DFT results

Zr2TiS3Se3, Ta substituting for Zr (next to 3 S and 3 Se) in a sheet, 1 in 6; GGA-PBEsol (remark: doubtful); net spin moment of the cell 0.496 μB; largest spin moment on one atom 0.065 μB
Ir₄P₃N₅ [P1]; TPSS (remark: doubtful); electron effective mass 1.68 electron masses
Ra2ScSbO6 [Fm-3m]; r²SCAN; lattice constant a 8.324 Å
MgRh2Bi4 [R-3m], Ag substituting for Mg, 1 in 4; SevenNet-0 (machine-learned potential); substitution energy 0.72 eV
NdScGe [I4/mmm], (001) surface, 7.9 Å thick film; WC (remark: doubtful: it includes the strain energy of another functional's geometry); surface energy 0.77 J/m²
Nb3V4Sn2 [P-3m1]; r²SCAN+SOC; density of states within about 0.2 eV of the Fermi level 1.049 states/eV per atom
Cr₂CoB₂ [P4/mbm], (101) surface, 9.1 Å thick film; r²SCAN; mean distance to the nearest neighbour 2.002 Å; distance between the film's outermost nuclei 8.636 Å; shortest distance between two atoms 1.730 Å
ScTiIr [P6̄2m]; r²SCAN; volume 18.1 Å³ per atom